Task: estimate the MACE-MPA-0 (machine-learned potential) result for In4HgAs4S in R3m.
Answer: volume 29 Å³ per atom